When the reaction BCl₂(O₂CH)(g) + e⁻ → BCl(O₂CH)(g) + Cl⁻(g) is calculated with PBE0-D3(BJ)//ωB97X-D3(BJ) (remark: not checked against measurements), the thermodynamic energy threshold E_thr at 0 K is 0.75 eV.
We ran CCSD(T)//ωB97X-D3(BJ) on dissociative electron ionisation of an isolated WF₄ molecule giving neutral WF₃, F⁺ and 2 outgoing electrons (remark: not checked against measurements; a ground state's spin is unsure) and found that its thermodynamic energy threshold E_thr at 0 K is 22.78 eV.